DFT results

Calculations on a single Al adatom on Ag(110) with r²SCAN+rVV10 yield a distance to the closest Ag atom at the energetically most favorable site of 2.60 Å, an elevation above the unadsorbed surface's outermost atom at the energetically lowest site of 1.09 Å, a net atomic charge from Bader analysis at the most stable site of 0.85 e and a size of the adatom's Hirshfeld spin moment at its lowest-energy binding site of 0.00 Bohr magnetons.